First-principles data

Crystal	Symmetry	Case	Functional	Remark	Formation energy [eV]
MgSc3Pt2	Pmc21	neutral Pt vacancy (next to 4 Mg and 5 Sc), 24-atom cell, from the pure elements	HSE06	doubtful: it includes the strain energy of another functional's geometry	3.34
Ba2AgGa4Ge3	P-4m2	neutral Ba vacancy, 30-atom cell, from the pure elements	PBEsol	-	2.93
RhPt	P4/nmm	neutral Rh-on-Pt antisite defect, 32-site supercell, μ_Rh at the Rh-rich limit	PBEsol	-	-0.04
HfVF6	Fm-3m	neutral F-site vacancy, 32-atom supercell, referenced to the pure elements	r²SCAN+D3(BJ)-ATM	-	6.72
TaNbRu4Co2	Pmm2	neutral Co-on-Ta antisite, 32-atom cell, from the pure elements	WC	doubtful: it includes the strain energy of another functional's geometry	2.17
Al2Ti2GeO9	C2/m	neutral Li interstitial, 56-atom cell, from the pure elements	MACE-MPA-0 (machine-learned potential)	-	-2.47
Tl2InBiBr6	R3	neutral O at an interstitial site, 30-atom supercell, referenced to the pure elements	BEEF-vdW	doubtful: it includes the strain energy of another functional's geometry	-1.30
In5Al3As6Sb2	P1	neutral Sb interstitial, 32-atom cell, from the pure elements	AM05	doubtful: it includes the strain energy of another functional's geometry	3.02
LiGaMn2O6	R3	neutral Li vacancy, 40-atom cell, from the pure elements	r²SCAN+rVV10	doubtful: it includes the strain energy of another functional's geometry	5.42
Ti2TaB6	P-31m	neutral B-site vacancy, 27-atom supercell, referenced to the pure elements	LDA	doubtful: it includes the strain energy of another functional's geometry	2.15
Mg3S2Se	Cc	neutral Se-on-S antisite defect (site 2 of 2), 72-atom supercell, referenced to the pure elements	PBEsol+D3(BJ)	doubtful: it includes the strain energy of another functional's geometry	0.57
CaPd4Au8	C2/m	neutral Au vacancy (14-fold site), 26-atom cell, from the pure elements	r2SCAN	-	0.85
Ga8PAs4Sb3	R3m	neutral Sb-site vacancy (site 2 of 3), 48-atom supercell, referenced to the pure elements	r2SCAN	doubtful	2.52
LaAgAl4Ge2	R-3m	neutral Ge-site vacancy, 32-atom supercell, referenced to the pure elements	HSE06	doubtful: it includes the strain energy of another functional's geometry	1.90
Rb2PdF3Br	Amm2	neutral Rb-site vacancy, 28-atom supercell, referenced to the pure elements	PBEsol	-	4.11
α-FeSO4	-	neutral Fe-on-S antisite defect, 36-atom supercell, referenced to the pure elements	HSE06	doubtful: it includes the strain energy of another functional's geometry	3.78
CaPd6As4	P-6m2	neutral Pd-site vacancy (11-fold site), 33-atom supercell, referenced to the pure elements	HSE06	doubtful: it includes the strain energy of another functional's geometry	1.32
TaW3N4	Pmm2	neutral Ta-site vacancy, 32-atom supercell, referenced to the pure elements	HSE06	doubtful: it includes the strain energy of another functional's geometry	0.31
Mg2IrCuO6	R3	neutral Cu-site vacancy, 40-atom supercell, referenced to the pure elements	PET-OMat-S (machine-learned potential)	-	2.47
Hf2TiTe6	P-3m1	neutral Te-site vacancy (site 2 of 3), 36-atom supercell, referenced to the pure elements	r²SCAN+D3(BJ)	-	2.62
CaCuSb	P63/mmc	neutral H at an interstitial site, 24-atom supercell, referenced to the pure elements	PBEsol	-	0.23
Pb5SnSSe5	P1	neutral Se vacancy (site 2 of 5), 36-atom cell, from the pure elements	HSE06	-	2.44
In7GaP7Sb	Cm	neutral Sb-on-P antisite defect (site 5 of 7), 32-atom supercell, referenced to the pure elements	LDA	doubtful: it includes the strain energy of another functional's geometry	0.49
In2Ga5P2As5	Imm2	neutral P-on-As antisite (site 4 of 5), 28-atom cell, from the pure elements	HSE06	doubtful: it includes the strain energy of another functional's geometry	-0.04